First-principles data

compound & symmetry & method & mean electron effective mass [m_e] \\
\hline
CaHfSi$_{2}$O$_{7}$ & #5 & DFT-r2SCAN & 0.70 \\
LiPaI$_{4}$ & #12 & r²SCAN+rVV10 & 1.50 \\
Li$_{3}$SrVN$_{3}$ & #148 & DFT-r2SCAN & 4.10 \\
RbCuMn$_{2}$Cl$_{8}$ & #147 & r²SCAN+U+rVV10 & 1.70 \\
RbTcBr$_{5}$ & #15 & r²SCAN+rVV10 & 0.75 \\
Cl$_{6}$Li$_{2}$U & P$\bar{3}$1m, No. 162 & r²SCAN+U & 14.00 \\
Na$_{4}$SnSi$_{2}$Se$_{6}$ & #5 & DFT-r2SCAN & 0.64 \\
NaPdPSe4 & I4/mcm & r²SCAN+rVV10 & 0.45 \\
C12H18Fe3N4O18 & P-1 & r²SCAN+U+rVV10 & 5.20 \\
BaMnF4 & I4/mcm & r²SCAN+U & 0.65 \\
BaEuH2I2 & P4mm & r²SCAN+rVV10 & 0.47 \\
RbCu2Sc3Te6 & C2/m & r²SCAN+rVV10 & 0.67 \\
CaYV$_{2}$O$_{6}$ & #4 & r²SCAN+U & 4.10 \\
Y$_{6}$MoO$_{12}$ & #148 & DFT-r2SCAN & 8.90 \\
Zr2CoIrAs2 & Pm & DFT-r2SCAN & 2.70 \\
YPuCl$_{6}$ & #5 & r²SCAN+rVV10 & 49.00 \\
Ba$_{2}$Hf$_{7}$O$_{16}$ & #148 & DFT-r2SCAN & 1.60 \\
GeSi$_{2}$H & #164 & r²SCAN+rVV10 & 0.32 \\
Tl$_{3}$DyTm$_{2}$Se$_{6}$ & #12 & r²SCAN+rVV10 & 0.84 \\
Co$_{3}$NbO$_{8}$ & #9 & r²SCAN+U & 7.10 \\
Ti$_{2}$PS$_{10}$ & #18 & r²SCAN+rVV10 & 1.70 \\
BaCa$_{2}$SnBr$_{8}$ & #10 & r²SCAN+rVV10 & 0.99 \\
BaVO$_{3}$(IO$_{3}$) & #1 & DFT-r2SCAN & 2.80 \\
LiBaMg$_{2}$AlSi$_{3}$O$_{10}$F$_{2}$ & #1 & DFT-r2SCAN & 0.56 \\
BaMgMnF$_{7}$ & #14 & r²SCAN+U & 12.00 \\
C$_{19}$H$_{14}$IN & #2 & r²SCAN+rVV10 & 10.00 \\
Ba2Fe2As4O11 & I4/mcm & r²SCAN+U & 29.00 \\
La2HfN2Te2 & I4/mmm & DFT-r2SCAN & 0.36 \\
CaYInBr$_{6}$ & #163 & r²SCAN+rVV10 & 1.30 \\
CrSCl & #160 & r²SCAN+rVV10 & 1.10 \\
C$_{26}$H$_{32}$N$_{2}$O$_{13}$ & #5 & r²SCAN+rVV10 & 2.60 \\
KNiIO$_{6}$ & #149 & DFT-r2SCAN & 5.10 \\